Compound	Space group	Case	Theory	Result
ordered Ru2Si0.75Ge2.25	#1	-	r²SCAN	average volume per atom 14.9 Å3/atom
Ba4PBiO	#107	(100)-oriented surface, film thickness 5.1 Å	HISS+SOC	ionisation energy 2.03 eV
Ti4CuNi	#123	-	PET-OMat-S (machine-learned potential)	average volume per atom 15.0 Å3/atom
MnFe2Pt8	#12	(100)-oriented surface, film thickness 13.3 Å	HSE06	electron work function 4.44 eV